Computed values

| crystal | method | remark | thermochemical threshold energy at 0 K [eV] |
|---|---|---|---|
| the gas-phase dissociative electron attachment e⁻ + InCl(NEt2) → InCl + NEt2⁻ | ωB97M-V//ωB97X-D3(BJ) | not checked against measurements | -0.12 |